Calculated properties

Q: What does r2SCAN meta-GGA give for In2CaF6 (space group C2/c)?
A: The average net Bader charge per Ca atom is 1.70 e, the average net Bader charge per In atom is 1.54 e and the average net Bader charge per F atom is -0.80 e.

Task: estimate the r2SCAN meta-GGA result for Zn3Au5Y2 (space group Cmc2_1).
Answer: average net Bader charge per Y atom 1.82 e, average net Bader charge per Au atom -0.93 e and average net Bader charge per Zn atom 0.33 e

Task: estimate the r2SCAN meta-GGA result for CuPd14Sc (space group P4/mmm).
Answer: average net Bader charge per Sc atom 1.65 e, average net Bader charge per Pd atom -0.14 e and average net Bader charge per Cu atom 0.31 e

Q: What does r²SCAN+rVV10 give for C9H18B10 (space group P-1)?
A: The average net Bader charge per C atom is -0.44 e, the average net Bader charge per H atom is -0.30 e and the average net Bader charge per B atom is 0.95 e.

Task: estimate the r2SCAN meta-GGA result for Cr2MnLi3Se6 (space group C2/m).
Answer: average net Bader charge per Li atom 0.90 e, average net Bader charge per Mn atom 1.22 e, average net Bader charge per Cr atom 1.29 e and average net Bader charge per Se atom -1.08 e

Q: What does r2SCAN meta-GGA give for Pb3AgZr5 (space group P6_3/mcm)?
A: The average net Bader charge per Zr atom is 1.12 e, the average net Bader charge per Ag atom is -1.03 e and the average net Bader charge per Pb atom is -1.52 e.

Task: estimate the r2SCAN meta-GGA result for Ba2RhO3F (space group P4/nmm).
Answer: average net Bader charge per Ba atom 1.57 e, average net Bader charge per Rh atom 1.25 e, average net Bader charge per O atom -1.18 e and average net Bader charge per F atom -0.86 e

Q: What does r²SCAN+rVV10 give for Pb2Rb2AsP (space group P3m1)?
A: The average net Bader charge per Rb atom is 0.72 e, the average net Bader charge per Pb atom is 0.25 e, the average net Bader charge per As atom is -0.91 e and the average net Bader charge per P atom is -1.02 e.

Q: What does r²SCAN+U give for MnCoTeO6 (space group P4_2nm)?
A: The average net Bader charge per Co atom is 1.51 e, the average net Bader charge per Mn atom is 2.05 e, the average net Bader charge per Te atom is 3.42 e and the average net Bader charge per O atom is -1.16 e.

Task: estimate the r²SCAN+rVV10 result for SrTeO3·H2O (space group P2_1/c).
Answer: average net Bader charge per Sr atom 1.68 e, average net Bader charge per H atom 0.63 e, average net Bader charge per Te atom 2.29 e and average net Bader charge per O atom -1.30 e

Task: estimate the r2SCAN meta-GGA result for GaRuNiNb (space group I-4m2).
Answer: average net Bader charge per Nb atom 1.20 e, average net Bader charge per Ni atom -0.39 e, average net Bader charge per Ru atom -0.90 e and average net Bader charge per Ga atom 0.08 e

Q: What does r2SCAN meta-GGA give for SnZn3Zr2 (space group Fmmm)?
A: The average net Bader charge per Zr atom is 1.27 e, the average net Bader charge per Zn atom is -0.51 e and the average net Bader charge per Sn atom is -1.00 e.

Task: estimate the r2SCAN meta-GGA result for BiIn5 (space group Cmmm).
Answer: average net Bader charge per In atom 0.06 e and average net Bader charge per Bi atom -0.31 e

Q: What does r2SCAN meta-GGA give for ZnRh2 (space group Cm)?
A: The average net Bader charge per Rh atom is -0.23 e and the average net Bader charge per Zn atom is 0.46 e.

Task: estimate the r2SCAN meta-GGA result for UCdLi2S4 (space group P2/m).
Answer: average net Bader charge per Li atom 0.91 e, average net Bader charge per Cd atom 1.00 e, average net Bader charge per U atom 2.11 e and average net Bader charge per S atom -1.23 e

Q: What does r2SCAN meta-GGA give for Hf3PdAu2Al3 (space group P-62m)?
A: The average net Bader charge per Hf atom is 1.72 e, the average net Bader charge per Pd atom is -3.27 e, the average net Bader charge per Au atom is -3.08 e and the average net Bader charge per Al atom is 1.43 e.